Computed values

[Sn(NO₃)(H₂O)₃]⁺(aq), roughly square pyramidal, singlet, ligand bound by 2 O; ligand, in any protonation state: nitrate; ωB97M-V/SMD//B3LYP-D4 with no outer waters; lowest Wiberg bond order from Sn to the ligand's O 0.09; highest Wiberg bond order from Sn to the ligand's O 0.36; smallest Wiberg bond order among the Sn–OH2 bonds 0.26; maximum Sn–OH₂ Wiberg bond index 0.34
N occupying the oxygen site in amorphous 5:1:3 In-Ga-Zn oxide, O site with d(O–Ga) = 1.85 Å and d(O–Zn) = 1.94, 1.95 Å in the defect-free cell, ε_F at CBM, μ = ½E(N₂) and ½E(O₂); r2SCAN meta-GGA (remark: a learned potential made the glass; not checked against measurements, and a related check on crystals missed; one site in one model); formation energy in charge state +1 4.96 eV; formation energy in charge state -1 3.79 eV
AlN(10-10), with one NH2 on each top Al and one H on each top N, reaction N-H* + N-Hf(NH2)3* → (N)2Hf(NH2)2* + NH3 (condensation; following N-H* + HfCl4 → N-HfCl3* + HCl and then N-HfCl3* + NH3 → N-HfCl2(NH2)* + HCl and then N-HfCl2(NH2)* + NH3 → N-HfCl(NH2)2* + HCl and then N-HfCl(NH2)2* + NH3 → N-Hf(NH2)3* + HCl; the grafted Hf is bonded to one NH and one NH2 of the surface), 0.93 nm² cell; HSE06-D3(BJ)//r2SCAN+rVV10 (remark: not checked against measurements); energy of reaction to the separated products 1.45 eV; reaction energy including product desorption, at the best site found -0.30 eV; E_rxn, adsorbed final state, no desorption 0.21 eV; ΔE_des of the gaseous product 1.25 eV
OH-terminated α-Al₂O₃(0001) with a bridging-OH coverage of 15.3 per nm², reaction Ru(chd)(CO)3 → Ru(chd)(CO)2* + CO (neutral ligand's displacement; chd = 1,3-cyclohexadiene), lateral cell area of 1.37 nm²; transition-state theory on HSE06-D3(BJ)//r2SCAN+rVV10 (remark: not checked against measurements; a higher saddle may lie on the way; a lower path may exist; the saddle may be that of another motion); log₁₀ of the first-order rate constant for reaction from the adsorbed state, in s⁻¹, at 100 °C -10.4; log₁₀ of the first-order rate constant for reaction from the adsorbed state, in s⁻¹, at 200 °C -5.3; log₁₀ of the first-order rate constant for reaction from the adsorbed state, in s⁻¹, at 300 °C -2.0; log₁₀ of the first-order rate constant for reaction from the adsorbed state, in s⁻¹, at 400 °C 0.4